Simulation summary

Sr2CuFeO3S (space group P4/nmm, #129) by hybrid DFT (HSE06) -> calculated least direct gap 2.45 eV